AM05 gives CsRb$_3$Pb$_4$I$_{12}$ (cesium rubidium lead iodide) (#6) (remark: doubtful: it includes the strain energy of another functional's geometry) a mixing energy relative to CsPbI$_3$ and RbPbI$_3$ in the Pnma structure of -0.134 meV/atom.